Computed values

α-cristobalite SiO2(101) with 4.9 single silanols per nm², band of the rock of CH3 bonded to C (the highest in wavenumber of 3 such; 4 modes per cell) at the reacting site after the step O-H* + Mo(NtBu)2(NMe2)2 → O-Mo(NtBu)2(NMe2)* + HNMe2, 1.6 nm² cell / r2SCAN+rVV10 (remark: such values missed their lab check in r2SCAN+rVV10; the product may have lower forms) / intensity-weighted harmonic frequency ΣI_iω_i/ΣI_i: 1040 cm-1 / harmonic wavenumber with deuterium substituted for hydrogen: 828 cm-1